First-principles data

Formula  Space group  System  Theory  Remark  Result
HgAg$_{2}$SiSe$_{3}$Te  Cm, No. 8  -  PET-OMat-S (machine-learned potential)  -  lowest optical phonon frequency at Γ (imaginary shown as negative) 21.10 cm⁻¹
CuAg$_{7}$  I4/mmm, No. 139  -  GFN1-xTB (tight binding)  -  lowest optical phonon frequency at Γ (imaginary shown as negative) 66.07 cm⁻¹
Lu3InC  Pm-3m  -  DFT (r2SCAN)  -  lowest optical phonon frequency at Γ (imaginary shown as negative) 92.83 cm⁻¹
SrGa2  P6/mmm  +3% uniaxial strain along [1-100]  DFT-PBEsol  -  lowest optical phonon frequency at Γ (imaginary shown as negative) 72.87 cm⁻¹
Ni$_{5}$Fe$_{2}$W  I4/mmm, No. 139  -  DFT (r2SCAN)  -  lowest optical phonon frequency at Γ (imaginary shown as negative) 94.80 cm⁻¹
SnCs$_{2}$F$_{4}$I$_{2}$  I4/mmm, No. 139  -  PET-MAD-S 1.6+D3(BJ) (machine-learned potential)  -  lowest optical phonon frequency at Γ (imaginary shown as negative) -57.16 cm⁻¹
Y$_{2}$La$_{4}$Ge$_{3}$Se$_{3}$  P-1, No. 2  -  PET-OMAD-S (machine-learned potential)  -  lowest optical phonon frequency at Γ (imaginary shown as negative) 65.89 cm⁻¹
Cr2TaNbC4  P2/m  -  MACE-MPA-0 (machine-learned potential)  -  lowest optical phonon frequency at Γ (imaginary shown as negative) -100.5 cm⁻¹
Mn$_{5}$NiRh$_{4}$  P3m1, No. 156  -  PET-OMat-S (machine-learned potential)  -  lowest optical phonon frequency at Γ (imaginary shown as negative) 50.69 cm⁻¹
SnIn$_{2}$Au$_{4}$Ca  R-3m, No. 166  -  PET-OMat-S (machine-learned potential)  -  lowest optical phonon frequency at Γ (imaginary shown as negative) 23.76 cm⁻¹
TaHfGe  I4/mmm, No. 139  -  HSE12s  -  lowest optical phonon frequency at Γ (imaginary shown as negative) 97.78 cm⁻¹
Rh4Fe  R-3m  -  PET-OMat-S (machine-learned potential)  -  lowest optical phonon frequency at Γ (imaginary shown as negative) 72.13 cm⁻¹
Ta$_{3}$NaRb$_{2}$O$_{9}$  P-3m1, No. 164  -  MACE-MPA-0 (machine-learned potential)  -  lowest optical phonon frequency at Γ (imaginary shown as negative) -87.69 cm⁻¹
AlBN$_{2}$  R3m, No. 160  on the lattice of GaBN2  DFT (r2SCAN)  -  lowest optical phonon frequency at Γ (imaginary shown as negative) 315.9 cm⁻¹
IrYF6  R-3  -  DFT-PBEsol  doubtful  lowest optical phonon frequency at Γ (imaginary shown as negative) 68.88 cm⁻¹
SnAuSb  P3m1, No. 156  -  SevenNet-l3i5 (machine-learned potential)  -  lowest optical phonon frequency at Γ (imaginary shown as negative) 56.11 cm⁻¹
Lu$_{6}$Te$_{2}$S  C2/m, No. 12  -  PET-MAD-S 1.6 (machine-learned potential)  -  lowest optical phonon frequency at Γ (imaginary shown as negative) 39.85 cm⁻¹
W$_{5}$SiN$_{6}$  P3m1, No. 156  -  MACE-MPA-0 (machine-learned potential)  -  lowest optical phonon frequency at Γ (imaginary shown as negative) 40.15 cm⁻¹
MnPtO$_{2}$  R-3m, No. 166  -  SevenNet-0 (machine-learned potential)  -  lowest optical phonon frequency at Γ (imaginary shown as negative) -308.9 cm⁻¹
Na$_{2}$CAs$_{2}$  I4/mmm, No. 139  -  DFT-PBEsol  -  lowest optical phonon frequency at Γ (imaginary shown as negative) 20.39 cm⁻¹; threshold energy for strong absorption (10 per micrometer) 1.027 eV; R(589 nm) 25.49 %; index of refraction at 589 nm 2.407; extinction coefficient k at 589 nm 1.146; index of refraction at 193 nm 1.776
ordered In$_{0.4}$Ga$_{0.6}$As$_{0.4}$Sb$_{0.6}$  R3m, No. 160  -  PET-MAD-S 1.6 (machine-learned potential)  -  lowest optical phonon frequency at Γ (imaginary shown as negative) 29.46 cm⁻¹
MgHf3N4  I4/mmm  -  MACE-MPA-0 (machine-learned potential)  -  lowest optical phonon frequency at Γ (imaginary shown as negative) 98.91 cm⁻¹
Sc3SnN2  P63/mmc  -  HISS  -  lowest optical phonon frequency at Γ (imaginary shown as negative) 63.94 cm⁻¹
Ni$_{2}$RuSi$_{4}$  R-3m, No. 166  -  MACE-MPA-0 (machine-learned potential)  -  lowest optical phonon frequency at Γ (imaginary shown as negative) 103.3 cm⁻¹